{"compound": "gallium nitride (GaN)", "system": "Be_{Ga}–V_{N} complex, charge +2, Cs symmetry, local vibrational mode: the highest of 5", "method": "HSE06 at r2SCAN's lattice", "harmonic wavenumber ν̃ [1/cm]": 816}
{"compound": "Si vacancy with added H near the interface of SiO2 on 4H-SiC(11-20)", "system": "interface 1, 2.3 Å inside the 4H-SiC", "method": "HISS", "remark": "one site in one model; the defect moves or rebonds away from this site; its rebonding leaves an atom further out short of a bond; the passivant doesn't stay bonded at the defect; its depth differs with its charge; not checked against measurements", "E_bind of H (isolated-atom reference, positive = stable against loss of the atom), same charge +2 with and without the atom [eV]": 3.06, "E_bind of H (isolated-atom reference, positive = stable against loss of the atom), same charge +1 with and without the atom [eV]": 3.40, "binding energy relative to an isolated H atom (positive if bound) with the Fermi level at the 4H-SiC valence band maximum [eV]": 3.06, "hydrogen binding energy referenced to the isolated atom (Fermi energy at the center of the 4H-SiC bandgap, positive if favorable) [eV]": 3.48}
{"compound": "a-Ga-Zn-O (cation ratio Ga:Zn = 1:5)", "system": "nearest metal to an H on metal at an O vacancy holding one H (charge -1; with two electrons trapped on metals)", "method": "r2SCAN ΔSCF", "remark": "not checked against measurements; a learned potential made the glass; without the cell's charged background, about 0.2 eV higher per unit of positive charge; some sites may ionize in a larger cell; some sites aren't minima in HSE06; most sites are probably less stable than at charge +1", "ΔE_B(Zn 2p) relative to the Zn average in the defect-free film (mean of 19 sites where the atom is Zn) [eV]": 0.09, "minimum Zn 2p core-level shift (CLS) across 19 Zn sites, referenced to the mean Zn binding energy in the defect-free film [eV]": -0.41, "ΔBE(Zn 2p) relative to the Zn mean in the defect-free film (max of 19 Zn sites) [eV]": 0.46, "relative Zn 2p binding energy (Zn mean in the defect-free film set to zero), mean across the 4 sites with 2 O + 1 H coordination [eV]": 0.25, "relative Zn 2p binding energy (Zn mean in the defect-free film set to zero), mean across the 14 sites with 3 O + 1 H coordination [eV]": 0.06}
{"compound": "amorphous GeS2", "system": "one Kr atom, at one cell's lowest site, centred 3.19 Å from the nearest atom of the undisturbed glass, closest contact Kr to Ge 3.41 Å", "method": "rev-vdW-DF2 on r2SCAN+rVV10 geometries", "remark": "not checked against measurements; a learned potential made the glass", "gas insertion energy E_ins (w.r.t. the free gas, negative for binding) [eV]": -0.15}
{"compound": "one S atom on free-standing monolayer 1H-WS2 with two S vacancies, one in each face and as close as they can be", "method": "r2SCAN+rVV10", "remark": "bonds of the sheet break open; only between two bound sites, not for getting free; assumes that the spin changes freely; leaving the opening costs more; changing places with one of the sheet's atoms may be far easier", "ZPE correction to the penetration barrier, from the adsorbed state [eV]": 0.00}
{"compound": "volume diffusion of Sb in fcc Ir", "method": "RPBE", "remark": "the same calculation in r2SCAN missed its lab check", "E_m of the substitutional Sb–Ir vacancy pair [eV]": 2.53}
{"compound": "reaction Zr(N(CH3)2)3(Cp)* + H* → Zr(N(CH3)2)3* + CpH* on Al-terminated D023-ZrAl3(110)", "method": "harmonic transition-state theory on RPBE//rev-vdW-DF2", "remark": "a lower path, on which other bonds change too, may exist", "log10 of the reverse rate constant in s⁻¹ at 300 °C, per site at unit coverages": -7.9}
{"compound": "gaseous CoOBr", "system": "name: bromooxocobalt", "method": "G0W0@ωB97X-D3(BJ)//ωB97X-D3(BJ)", "remark": "not checked against measurements", "E_B of occupied level 7 (numbered from the HOMO, degenerate levels grouped) [eV]": 12.5, "E_B of occupied level 8 (numbered from the HOMO, degenerate levels grouped) [eV]": 12.6, "E_B of occupied level 9 (numbered from the HOMO, degenerate levels grouped) [eV]": 13.9, "E_B of occupied level 10 (numbered from the HOMO, degenerate levels grouped) [eV]": 14.4, "E_B of occupied level 11 (numbered from the HOMO, degenerate levels grouped) [eV]": 15.4, "E_B of occupied level 12 (numbered from the HOMO, degenerate levels grouped) [eV]": 15.9}
{"compound": "germanium (Ge)", "system": "Bi_{Ge}–V_{Ge} complex, at the measured lattice, charge 0, spin 1/2, about Cs symmetry, nucleus: Ge with 3 Ge at 2.46 to 2.49 Å, 3.59 Å from the atom with the most spin", "method": "r2SCAN on HSE06 geometries", "remark": "probably depends on the cell's size; sensitive to the k-mesh; rough, as it's sensitive to the k-mesh; the isotropic part lacks core polarization", "⁷³Ge Fermi contact hyperfine interaction [MHz]": 0.99, "b(⁷³Ge) (hyperfine tensor with A∥ = a + 2b) [MHz]": 1.06}
{"compound": "Al(CH3)3/Rh(100)", "method": "rev-vdW-DF2", "remark": "this method missed its lab check", "adsorbate binding energy (negative = attractive) [eV]": -2.33, "formation energy E_f with respect to solid aluminum and gaseous CH4 and H2 [eV]": -0.32}
{"compound": "magnesium oxide (MgO)", "system": "Tc_{Mg}, charge -1, atom: O with 5 Mg at 1.98 to 2.08 Å and 1 Tc at 2.25 Å, 2.2 Å from the defect", "method": "r²SCAN", "ground-state q_Bader(O) [e]": -1.60, "Δq_Bader(O) relative to the pristine bulk [e]": 0.07}
{"compound": "silicon (Si)", "system": "Pt_{Si}–Se_{Si} complex, charge +1, spin 1/2, about C1 symmetry, nucleus: Si with 4 Si at 2.35 to 2.36 Å, 3.87 Å from the atom with the most spin", "method": "DD-PBE0 on HSE06 geometries", "remark": "sensitive to the k-mesh; rough, as it's sensitive to the k-mesh; the isotropic part lacks core polarization", "isotropic HFCC of ²⁹Si [MHz]": -33.0, "axial component b of the ²⁹Si hyperfine tensor (A∥ = a + 2b) [MHz]": -4.76}
{"compound": "Ru substituting for Si at the (113) twin boundary in C54 TiSi2", "system": "2.79 solute atoms per nm², with a the shortest axis and c the longest", "method": "LAK + Landauer transport", "remark": "the same calculation in r2SCAN missed its lab check on pure metals' clean boundaries; the solute changed the boundary's structure; may not be converged", "added area-specific resistance vs. the undoped boundary [fΩ m²]": 0.050, "AR [fΩ m²]": 1.71, "average probability of electron reflection [%]": 50.8, "conductance per area from the Landauer formula [×10¹⁵ S/m²]": 0.2975}
{"compound": "the aqueous cleavage of the Ti-O bond of TiF3-OSi(OH)3 (a cluster model of a silicate of Ti) by HF", "system": "3 further explicit waters, etchant at 1 mol/L, a path on which the metal first binds the new group", "method": "B3LYP-D4/C-PCM", "remark": "this method missed its lab check; the metal has fewer neighbors than in many solids, so may react far more easily than its film; the metal may hold too few waters; ωB97M-V's barriers on metals are below measured ones; forms with a further bridge, which can be much lower, were left out", "increase in Gibbs energy at 25 °C across the pair of points setting the barrier in ωB97M-V [kJ/mol]": 31.5}
{"compound": "a-In-Zn-O (cation ratio In:Zn = 2:1)", "system": "O atom (bonded to 1 In and 2 Zn; 3.90 Å from the defect) at an O vacancy (charge +2; the missing O was bonded to 3 In and 1 Zn; nearest metals In at 2.3 Å, Zn at 2.4 Å, In at 2.7 Å, In at 2.8 Å and In at 3.0 Å)", "method": "r²SCAN", "remark": "such values missed their lab check; a learned potential made the glass; includes a lasting rearrangement of the glass; the sign means little, as η is near 1", "¹⁷O QCC (C_Q) [MHz]": 2.21, "quadrupole asymmetry parameter η": 0.90}
{"compound": "zinc blende ZnS", "space_group": "F-43m, no. 216", "system": "Zr_{Zn}, Δμ_i = 0 for all elements, relative to the elemental phases", "method": "HSE", "remark": "a hybrid suits this metal reservoir poorly; not checked against measurements", "formation energy with the Fermi level at midgap [eV]": 0.16, "favoured charge state with the Fermi energy at the middle of the band gap [e]": 2, "defect formation energy of the +2 charge state for E_F at the valence band edge [eV]": -3.21, "defect formation energy of the +1 charge state for E_F at the valence band edge [eV]": -1.51, "defect formation energy of the 0 charge state for E_F at the valence band edge [eV]": 1.20}
{"compound": "HfZrO4", "space_group": "Pc", "system": "C on O's site next to W on Hf's site, polar orthorhombic phase, Hf and Zr in alternate (001) planes, charge 0, on the O site with 2 Hf at 2.04 to 2.13 Å and 1 Zr at 2.17 Å, atom: W with 1 C at 1.78 Å and 6 O at 2.03 to 2.44 Å, part of the defect", "method": "HSE06 ΔSCF on r2SCAN geometries", "remark": "such values missed their lab check, which had only other elements", "W 4f XPS chemical shift vs. W on the Hf site (q = +2) [eV]": -3.25}
{"compound": "pristine Ta(110)", "system": "ordered monolayer of the sulfonic acid C4H10O3S (R-SO3H → RSO3* + ½ H2, R = butyl), molecules packed at 3.72 per nm², 2 to a cell", "method": "r2SCAN+rVV10 on rev-vdW-DF2 geometries", "remark": "this kind of calculation missed its lab check; such changes were mostly too negative", "work-function modification Δϕ due to the coating [eV]": -3.35}
{"compound": "V-for-Ta substitution in amorphous Ta39Al14N47", "system": "averaged over sites", "method": "RPBE on r2SCAN geometries", "remark": "not checked against measurements; a learned potential made the glass; sites were chosen for an easy hop of the host's atom", "binding energy with an adjacent tantalum vacancy, positive when binding is favorable [eV]": -0.31, "energy barrier for hopping into an adjacent Ta vacancy [eV]": 0.82, "Q − Q_self for the vacancy hop, with Ta as the self-diffusing atom (barrier difference less binding) [eV]": -0.30}
{"compound": "a free-standing (001) film of 6 cation layers cut from polar orthorhombic (Pca21) Hf0.5Zr0.5O2", "system": "polar axis c, Hf and Zr in alternate planes, 1×2 cell, with 2 × (OH⁻ added on the positive face and H⁺ added on the negative face), doped with 1 Ta for Hf and 1 N for O per 53 Å² cell, dopants in the middle layers", "method": "r2SCAN+rVV10", "remark": "not checked against measurements", "Ta solution energy with monoclinic TaON as source and monoclinic HfO2 as sink [eV per Ta]": 0.505}
{"compound": "second transition state in the aqueous cleavage of the Si-O bond of Si(OH)2-O in the ring Si(OH)2O(SiH2O)3 (a cluster model of SiO2) by H2PO4⁻", "system": "3 further explicit waters, etchant at 1 mol/L, associative path; at this point: H transfer", "method": "B3LYP-D4/C-PCM", "internuclear distance of the scissile Si–O bond to the leaving group [angstrom]": 1.878, "magnitude of the imaginary frequency ν‡ [1/cm]": 536}
{"compound": "bare θ-TaN(0001), ending in Ta", "system": "surface Ta atom (bonded to 3 N, and to Mo and Cl of the adsorbate; level with the adsorbate-free surface's top heavy atom) beside reacted MoO2Cl2 (split into ClMo (on Ta), 2 × O (on Ta) and Cl (on Ta)), coverage 1.12 per nm²", "method": "RPBE ΔSCF on r2SCAN+rVV10 geometries", "remark": "its lab check passed, but had no case like this; the surface is metastable, as it has a lower form; other products may be lower", "XPS chemical shift of Ta 4f7/2 from the substrate component [eV]": -0.92}
{"compound": "α-titanium", "system": "migration of the Cr_{Ti}–V_{Ti} pair, path: the lowest for long-range travel within one plane", "method": "GGA-PBEsol", "remark": "a rival form or path lies close; this method missed its lab check", "minimum eigenvalue of ΔP_ij = P_ij(saddle) − ⟨P_ij(ground state)⟩, averaged over orientations, P being the elastic dipole tensor (positive for expansion) [eV]": -2.4, "second-largest eigenvalue of the migration dipole tensor P_sad − ⟨P_gs⟩, ground state averaged over its orientations, positive sign for dilation [eV]": 0.8, "maximum eigenvalue of the elastic dipole difference P_saddle − ⟨P_gs⟩, with ⟨ ⟩ the average over orientations (positive = expansive) [eV]": 3.8}
{"compound": "amorphous HfO2 with 6.7 OH per nm²", "system": "Cl atom (in Cl4Ta; bonded to Ta; accepting an H bond from O) of the adsorbed product of the step O-H* + TaCl5 → O-TaCl4* + HCl, coverage 0.84 per nm²", "method": "r2SCAN ΔSCF on r2SCAN+rVV10 geometries", "remark": "its lab check passed, but had no case like this; one small patch, and a learned potential made the glass; the product may have lower forms", "Cl 2p3/2 binding energy (referenced to the vacuum level of the adsorbate-free surface, calibrated to one measured line) [eV]": 202.72}
{"compound": "amorphous-phase InGaZnO4 with a clean, unfunctionalized surface", "system": "etch step (*Br)(*OH)GaBr2 → the surface without it + GaBr3(g) (GaBr3 leaving; once the site has reacted with 3 HBr), fourfold-coordinated Ga, initially 1.93 Å from O and 2.28/2.28/2.39 Å from its Br neighbors, 1.93 Å bond dissociates, 1.16 nm² simulation cell", "method": "r2SCAN+rVV10", "remark": "it's only for a move to another site; one patch of a glass that a learned potential made; the saddle may be that of another motion; charges from the smooth valence density", "partial charge (Bader) on the reacting zinc at the transition state [e]": 1.31, "partial charge (Bader) on the reacting oxygen at the transition state [e]": -1.27, "partial charge (Bader) on the reacting gallium at the transition state [e]": 1.34, "partial charge (Bader) on the reacting bromine at the transition state [e]": -0.43}
{"compound": "a single Pt adatom at a B step (with a triangular microfacet) of Al(111)", "method": "transition-state theory on RPBE with r2SCAN+rVV10's prefactor", "remark": "the same calculation in r2SCAN+rVV10 missed its lab check on barriers; the adatom is metastable, as it's lower once it enters or rearranges the surface; the prefactor is assumed, and may be tenfold off", "intralayer hop rate per path on the terrace, 25 °C [s⁻¹]": 2.5e+10, "intralayer hop rate per path on the terrace, 100 °C [s⁻¹]": 6.1e+10}
{"compound": "reaction of SiHCl2OCH3 with CH3OH to form SiHCl(OCH3)2 and HCl in the gas phase", "method": "CCSD(T)//ωB97X-D3(BJ)", "remark": "the same calculation in ωB97M-V missed its lab check on activation energies; part of the path wasn't followed, so the barrier may be higher", "enthalpy of activation at 298 K (singlet pathway, from separated reactants) [kJ/mol]": 48.6}
{"compound": "free-standing La2O3 (0001) thin film of 4 cation layers (hexagonal, P-3m1)", "system": "3.9 × 3.9 × 6.1 Å cell setting, 2×2 lateral supercell, uptake of 1 H2O per 53 Å² of each surface", "method": "HSE06 on r2SCAN+rVV10 geometries", "remark": "not checked against measurements; it may have no barrier to the lower form; sensitive to the arrangement of H; only metastable; the k-mesh can miss a band edge", "electron affinity (EA) based on the bulk conduction band edge, averaged over the top and bottom surfaces [eV]": 0.29}
{"compound": "amorphous multicomponent oxide with In, Ga and Zn cations in a mole ratio of 2:3:1", "system": "O atom (bonded to 1 In, 1 Ga and 1 Zn at 1.94 to 2.14 Å), no defects, quench #4", "method": "r²SCAN", "remark": "such values missed their lab check; a learned potential made the glass", "¹⁷O QCC (C_Q) [MHz]": 4.54, "quadrupole asymmetry parameter η": 0.43}
{"compound": "Ta2O5 (amorphous)", "system": "one Kr atom, at one cell's bottleneck, in a ring of 6 Ta and 6 O atoms, centred 1.97 Å from the nearest atom of the undisturbed glass, closest contact Kr to O 2.75 Å", "method": "r2SCAN on r2SCAN+rVV10 geometries", "remark": "not checked against measurements; a learned potential made the glass; bonds of the glass change", "E_a for permeation (highest transition state on the easiest route through the glass vs. the free gas) [eV]": 2.49, "overall diffusion barrier along the optimal minimum-energy path (MEP) through the glass, referenced to the lowest-energy site [eV]": 2.05}
{"compound": "added rhodium atom in densified amorphous SiO2", "system": "q = +2 e, Fermi level in mid-gap, arithmetic mean over the global-minimum sites of the cells", "method": "HSE06 on r2SCAN geometries", "remark": "not checked against measurements; the glass is a bond-switching model", "solution energy relative to an isolated Rh atom [eV]": 0.15}
{"compound": "pristine Co(0001)", "system": "ordered monolayer of the carboxylic acid C8H8O2 (R-COOH → RCOO* + ½ H2, R = benzyl), molecules packed at 3.81 per nm², 2 to a cell", "method": "rev-vdW-DF2", "avg. no. of bonds to substrate [per molecule]": 2, "average adsorbate–substrate bond length d(O–Co) [angstrom]": 1.97}